Simulation summary

HSE12s predicts that IrSrAs (P6$_{3}$/mmc) has a C33 of 103.7 GPa, a C44 of 28.86 GPa, a ν$_{VRH}$ of 0.328, a polycrystalline longitudinal elastic wave velocity v$_{l}$ of 4.061 km s⁻¹, a transverse sound velocity v$_{t}$ of the polycrystalline aggregate of 2.053 km s⁻¹ and an elastic Debye temperature θ$_{D}$ of 240.6 K.